DFT results

We ran hybrid DFT (HSE06) on LaRuZn4 (F-43m) and found that its bulk modulus is 99 GPa.
When TaW6Co (P4/mmm) (on the lattice of TaW6Mo) is calculated with DFT (PBEsol), the magnetic moment is 0.21 μB per atom.
We ran HSE06+D3 on SbOBr (P4/nmm) and found that its theoretical band gap is 2.39 eV.
When C8H20AsLiO4 (C2/c) is calculated with rVV10 (remark: without LO-TO splitting), the highest zone-center phonon is 3055 cm⁻¹.
When Pt2Pb5 (R-3m) is calculated with DFT (r2SCAN), the elastic constant C33 is 72.19 GPa, the elastic constant C44 is 23.43 GPa, the Poisson's ratio (Hill average) is 0.393, the longitudinal speed of sound in a polycrystal is 2.639 km/s, the transverse speed of sound in a polycrystal is 1.109 km/s and the elastic Debye temperature is 124.5 K.
When Ag3SO4F (P-43m) is calculated with DFT (PBEsol), the electron effective mass is 0.41 electron masses.
We ran DFT (r2SCAN) on RuPt3GeSi3 (R3) (remark: doubtful: it includes the strain energy of another functional's geometry) and found that its formation energy is -0.38 eV per atom.
When C10H16N2O8Pd (P1) (under 1 GPa pressure) is calculated with evGW0@PBEsol, the theoretical smallest direct gap is 5.656 eV.